Simulation summary

Within DFT-r2SCAN, HfSb [No. 198] is found to have an electrical resistivity due to phonon scattering at 300 K in the direction of highest conductivity, calculated with r²SCAN of 21.53 μΩ-cm.
ThZn2Al2 [No. 139] was studied in DFT-r2SCAN, where its magnetic moment per atom equals 0.00 μ_B/atom.
Cs2LiTaS4 [Fddd] was studied in DD-r2SCANH with spin-orbit coupling, where its calculated band-gap energy equals 4.99 eV.
Within r2SCAN, of the electrons alone, at long wavelengths, LaAgZnAsP [No. 156] is found to have a refractive index (RI) of 3.890 and a double refraction of 0.052.